formula & space group & case & theory & remark & result \\
\hline
CoIn2 & Fddd, orthorhombic & -1.5% uniaxial strain along [001] & MACE-MPA-0 (machine-learned potential) & - & energy relative to the unstrained cell 1.858 meV/atom; uniaxial stress, positive in tension -2.174 GPa \\
CoPtNi2Si4 & Pm, monoclinic & -2% uniaxial strain along [100] & DFT (PBEsol) & doubtful & energy relative to the unstrained cell 3.448 meV/atom \\